Computed values

HSE06 predicts that rhombohedral HgCd3STe3 (R3m) has an atomic volume of 32.7 A^3/atom.

r²SCAN+SOC predicts that orthorhombic TaWAl (Fmm2) has an atomic volume of 16.4 A^3/atom.

PBEsol+DMFT predicts that cubic HfRuIrIn (F-43m) has a largest long-lived d-shell local moment in the paramagnetic state of 0.032 μB, a highest instantaneous on-site magnetic moment of the d electrons of 1.429 μB and a quasiparticle mass enhancement of 1.097.

optB88-vdW predicts that rocksalt gallium telluride (Fm-3m) (ε_biax = +2.25% in the (001) plane, all other strains zero) has a computed electronic band gap of 0.00 eV. In the lab, unstrained GaTe (C2/m) shows a band gap of 1.66 eV (298 K).

HSE06 gives monoclinic aluminum niobate a computed electronic band gap of 5.12 eV.

B1WC gives tetragonal AgH4MoNSe4 (I-4) a computed Eg (direct) of 2.095 eV.

HSE06 gives orthorhombic Ag2HgGeSe2Te2 (Fmm2) (uniaxial strain ∥ [100]: +1.5%) a computed electronic band gap of 0.40 eV.

HSE06+D3 predicts that monoclinic ordered InTe0.5Se0.5 (Cm) (uniaxial strain ∥ [010]: +2%) has a largest In–ligand distance in the first coordination shell of 2.861 Å and a strain averaged over the two transverse directions of -1.213 %.

HSE06+D3 gives rhombohedral H3SBr (R3m) (uniaxial strain ∥ [1-100]: +3%) a computed Eg (direct) of 5.664 eV, an energy difference ΔE with respect to the unstrained lattice of 0.824 meV per atom and a uniaxial stress σ (positive in tension) of 0.576 GPa.

r²SCAN+D3(BJ)-ATM predicts that orthorhombic WRh2Cu (Pmmm) has a computed electronic band gap of 0.00 eV.

HLE17 gives trigonal CaInP (P3m1) a computed electronic band gap of 1.03 eV.

HSE06 predicts that A15 V3Au (Pm-3n) ((001) in-plane biaxial strain of -1.2%) (remark: doubtful: the average over energy may be far from the value at the Fermi level itself, and can even change the other way) has a DOS within ~0.2 eV of EF of 0.758 states/eV per atom.